First-principles data

- Ir (Fm-3m), random substitution of iridium by platinum, 25.0 per 100 lattice sites: DFT-PBEsol smallest nearest-neighbour separation between platinum atoms 2.71 Å, d_min(Pt–Ir) 2.67 Å, smallest nearest-neighbour separation between iridium atoms 2.65 Å